hybrid DFT (HSE06) gives neutral V(Au) in Au3NiAs8 (R-3) (periodic cell with 24 atoms) a mean density of states in a window of roughly ±0.4 eV centred on E_F of 0.325 states/eV per atom.